DFT results

We ran PBEsol on Lu₆O₆SeS₂ (P-31m, No. 162) and found that its VRH shear modulus G is 72.73 GPa, its Hill Young's modulus EH is 184.5 GPa, its second-order elastic constant C11 is 222.8 GPa, its second-order elastic constant C12 is 97.67 GPa and its second-order elastic constant C13 is 83.19 GPa.
We ran LDA on SnReS₃Se (C2/m, No. 12) and found that its near-Fermi-level density of states (DOS, window half-width ≈ 0.4 eV) is 0.281 states/eV per atom.